* monoclinic ordered Na0.25Li1.75O in Cm, #8, (010)-plane biaxial strain: +1%, cell clamped out of plane: DFT (PBEsol) (remark: doubtful) directional harmonic mean hole mass ⟨1/m_h*⟩⁻¹ 2.373 m_e
* L10 ZnPd: DFT (PBE) frequency of the lowest Γ-point optical mode (negative values denote imaginary frequencies) 142.6 cm-1